Simulation summary

| Crystal | Symmetry | Case | Functional | Remark | Enthalpy of formation [eV per atom] | lab value |
|---|---|---|---|---|---|---|
| Nb$_3$Pt$_2$Ti$_3$ | Pmm2, no. 25 | - | AM05 | doubtful: it includes the strain energy of another functional's geometry | -0.57 | - |
| Cu$_2$O$_4$S | P2/c, no. 13 | - | DFT-LDA | doubtful: it includes the strain energy of another functional's geometry | -1.03 | Cu2O4S (Fddd): formation enthalpy = -748 kJ/mol (298.15 K) |
| ordered Mg$_{0.5}$Zn$_{1.5}$La | P4/mmm, no. 123 | - | AM05 | doubtful: it includes the strain energy of another functional's geometry | -0.18 | - |
| Ba$_2$Hf$_3$O$_9$Sr | Cmmm, no. 65 | - | GGA-PBEsol | - | -3.50 | - |
| CdPbAsSb | I212121 | - | r²SCAN | - | -0.02 | - |
| Br$_2$INa | R$\bar{3}$m, no. 166 | - | r²SCAN | - | -1.06 | - |
| GeP$_2$Zr$_6$ | P$\bar{6}$2m, no. 189 | - | r²SCAN | - | -1.03 | - |
| Sc2CuS | Cmcm | - | GGA-PBEsol | - | -1.13 | - |
| Ge$_3$Pt$_7$Si | P$\bar{6}$m2, no. 187 | - | r²SCAN | - | -0.30 | - |
| HgS$_2$Sn$_4$Te$_3$ | I4/mmm, no. 139 | - | PET-OMat-S (machine-learned potential) | - | -0.27 | - |
| Cs2CuAuI6 | I4/mmm | - | HSE | - | -0.89 | - |
| Cl$_4$K$_2$Ni | I4/mmm, no. 139 | - | DFT-LDA | doubtful | -1.56 | - |
| AgO$_8$W$_3$ | C2/m, no. 12 | - | DFT-LDA | doubtful: it includes the strain energy of another functional's geometry | -1.94 | - |
| Sc6IrTeSe | P-62c | - | r²SCAN | - | -0.98 | - |
| CuO$_6$Si$_2$Zn | R3, no. 146 | - | GGA-PBEsol | - | -2.05 | - |
| FeNiSe2 | Pnnm | - | MACE-MPA-0 (machine-learned potential) | - | -0.15 | - |
| Mg4GaPb5 | P4/mmm | - | GGA-PBEsol | - | -0.05 | - |
| CoNiSn$_6$ | R$\bar{3}$, no. 148 | - | optPBE-vdW | - | 0.01 | - |
| PtZn$_7$ | Fm$\bar{3}$m, no. 225 | - | SCAN | doubtful: it includes the strain energy of another functional's geometry | -0.17 | - |
| InGaAl3Sb5 | Cm | - | r²SCAN | - | -0.24 | - |
| Pt5SSe8Te | P3m1 | - | r2SCAN+D3(BJ) | - | -0.43 | - |
| Au$_2$Ni | Cmmm, no. 65 | Cmmm-ordered | GGA-PBEsol | doubtful: it relaxed to a cell whose proportions differ from the given one's by over 8% | 0.08 | - |
| Cr$_2$HfN | Cmmm, no. 65 | - | r²SCAN | - | -0.38 | - |
| CdPbHg6Se8 | Pm | - | GAM | doubtful: it includes the strain energy of another functional's geometry | -0.11 | - |
| GaNi$_6$Si | P4/mmm, no. 123 | - | r²SCAN | - | -0.37 | - |
| H$_5$InNb | Imma, no. 74 | - | vdW-DF-cx | doubtful: it includes the strain energy of another functional's geometry | 0.27 | - |
| Fe$_2$Rh$_5$Si | Pbam, no. 55 | - | r²SCAN | - | -0.41 | - |
| Hg$_2$S$_5$SeZn$_4$ | P3m1, no. 156 | - | GGA-PBEsol | - | -0.55 | - |
| TaCo4Au | F-43m | - | DFT-LDA | - | -0.16 | - |
| Ba$_3$CoO$_9$Ta$_2$ | P$\bar{3}$m1, no. 164 | - | r²SCAN | - | -3.06 | - |
| BaHfSe3 | Amm2 | - | r²SCAN | - | -1.86 | - |
| Al$_6$TaW | C2/m, no. 12 | - | revTPSS | doubtful: it includes the strain energy of another functional's geometry | -0.22 | - |